{"formula": "LaPdAgGe2", "sg": "I-4m2", "xc": "r²SCAN", "states at the Fermi level per eV per atom of its element (La 5d)": 0.52, "states at the Fermi level per eV per atom of its element (La 4f)": 0.089, "states at the Fermi level per eV per atom of its element (Pd 4d)": 0.25, "states at the Fermi level per eV per atom of its element (Ag 4d)": 0.075, "states at the Fermi level per eV per atom of its element (Ge 4s)": 0.041, "states at the Fermi level per eV per atom of its element (Ge 4p)": 0.33}
{"formula": "Tl2CoGeO6", "sg": "R3", "xc": "HSE", "calculated band gap [eV]": 1.0}
{"formula": "RbK2YV2O8", "sg": "P-3m1", "xc": "r²SCAN", "electron mass (in the ab plane) [m_e]": 1.4, "electron mass (along c) [m_e]": 3.5}
{"formula": "Sc2Ni5B4", "sg": "C2", "xc": "r²SCAN", "colour CIELAB (L*)": 77, "colour CIELAB (a*)": 0.00, "colour CIELAB (b*)": 7, "colour CIELAB (C*)": 7}
{"formula": "Hf3NbAl8", "sg": "R3m", "xc": "r²SCAN", "elastic constant (C11) [GPa]": 266, "elastic constant (C12) [GPa]": 63.4, "elastic constant (C13) [GPa]": 69.1, "elastic constant (C33) [GPa]": 260, "elastic constant (C44) [GPa]": 107, "elastic constant (C14) [GPa]": 8.1}
{"formula": "V2CS", "sg": "R-3m", "xc": "r²SCAN", "nearest neighbours (V–C) [Å]": 2.06, "nearest neighbours (V–S) [Å]": 2.51}
{"formula": "C10H12Br4Cl2CuN2O", "sg": "P-1", "xc": "r²SCAN+rVV10", "volume [Å³ per atom]": 13}
{"formula": "MoNiPt2", "sg": "Pmmm", "xc": "r²SCAN", "states at Fermi level with spin-orbit coupling [per eV per atom]": 0.74}